## NiSnSb2 in P-1, temperature: 1200
PET-MAD, by classical dynamics results
average linear CTE (300–1200 K, MD with a universal MLIP): 14.0 ppm/°C